First-principles data

Q: What does HSE give for PbAl₂GeO₆ (space group R-3)?
A: The theoretical band-gap energy is 4.22 eV.

Task: estimate the r2SCAN+U fit to orders result for Lu₂Cr₂O₇ (space group I4₁/a) (transition: Curie).
Answer: TC^MFA (total-energy mapping) 270 K, Curie–Weiss temperature ΘCW from exchange parameters fitted to magnetic orderings 270 K, spin-wave bandwidth (total-energy mapping method) 95 meV and spin-wave stiffness D from energy mapping 172 meV Å²

Task: estimate the r²SCAN result for SrMn2O4 (space group Cmmm).
Answer: largest local moment 3.11 Bohr magnetons, magnetisation μ0M 0.00 T and magnetic energy difference ΔE = E_other − EFM (lowest-energy other order) -131.1 meV per magnetic atom

Q: What does the learned potential PET-OMATPES, at its own relaxed structure and not DFT's give for CsYV2O7 (space group R3m)?
A: The volume V after geometry optimisation with a machine-learned force field is 20.08 Å3/atom, the formation energy ΔEf with structures relaxed and evaluated by a machine-learned interatomic potential is -2.880 eV per atom and the ML-potential decomposition energy (negative if stable, all structures relaxed with the same potential) is 29 meV per atom.

Q: What does a learned potential, on a structure that the potential relaxed and DFT didn't give for Gd₂OsO₇ (space group P-1)?
A: The mean atomic volume of the structure optimised with a machine-learned potential and not with DFT is 14.21 Å3/atom, the energy of formation ΔEf from a machine-learned interatomic potential at the geometry optimized with that potential rather than DFT is -2.265 eV per atom and the energy relative to competing phases from a machine-learning potential, on a geometry optimized with the potential but not with DFT is 109 meV per atom.

Task: estimate the HSE result for LiBe(SO₄)F (space group P2₁/m).
Answer: net magnetic moment μ 0.00 μB/atom

Q: What does HSE06+D3 give for YMg2Se2I3 (space group C2/m)?
A: The formation energy per atom is -1.48 eV per atom.

Q: What does r2SCAN+rVV10 give for manganese(II) tungstate (space group C2/m)?
A: The density ρ is 8.01 g/cm³, the cohesive energy (E_coh) is 6.10 eV per atom and the electronic DOS g(EF) is 0.20 per eV per atom.
Experiment gives MnWO4 (huebnerite, P2/c) a density of 7.1 g/cm³.

Q: What does HSEsol give for K₂CuRhCl₆ (space group P4/mnc)?
A: The mean atomic volume is 22.1 Å3/atom.

Q: What does GGA-PBE give for Li₃Si (space group P4₂/mnm)?
A: The formation energy per atom is -0.18 eV per atom.

Q: What does r²SCAN give for Cs₂TiSiO₅ (space group C2)?
A: The formation energy per atom is -2.78 eV per atom.

Q: What does r2SCAN+U+rVV10 give for V₂O₃(OH) (space group Pm)?
A: The theoretical smallest direct band-gap energy Eg,dir is 0.43 eV.

Task: estimate the GGA-PBE result for Ag₂BaO₄ (space group I4₁/a).
Answer: net magnetic moment μ 0.00 μB/atom

Task: estimate the r²SCAN result for Ag₃CuF₆ (space group P4/mnc).
Answer: density ρ 6.20 g/cm³, decomposition energy ΔEd (compound minus competing phases) 15 meV per atom and cohesive energy (E_coh) 3.21 eV per atom

Task: estimate the r²SCAN result for NbIBr₂Cl (space group P-1).
Answer: formation energy per atom -1.06 eV per atom

Task: estimate the r2SCAN+rVV10 result for LaAcAg2P4 (space group Cm).
Answer: mean atomic volume 21.6 Å3/atom